Simulation summary

r2SCAN+U gives SrLaCuOsO6 in P1 a volume of 12 A^3/atom.